Computed values

With r²SCAN, we obtain for Ba2Cr3NiAs4 (space group C2/m, #12) an E_f of -0.7 eV/atom.